DFT results

According to transition-state theory on rev-vdW-DF2//r²SCAN+rVV10 (no better than guessing on published processes), the initial uptake of methoxo(methyl)bis(methylcyclopentadienyl)hafnium after the inhibitor 3-hexyne (100 Pa; a full layer wherever it stays) on bare W(110) surface versus an amorphous Si3N4 surface with 4.3 NH2 per nm² and 4.3 NH per nm² (precursor supplied at 10 Pa) (remark: this method missed its lab check on sticking probabilities; first steps on ideal surfaces, not a film's selectivity; one patch of a glass that a learned potential made; the slab has a lower form; this approach missed its lab check on selectivity; uptake on W(110) is rough) has a log10 of the ratio of the uptake rate on W(110) to that on Si3N4 at 150 °C of -12.6, a log10 of the ratio of the uptake rate on W(110) to that on Si3N4 at 250 °C of -10.0 and a log10 of the ratio of the uptake rate on W(110) to that on Si3N4 at 350 °C of -8.3.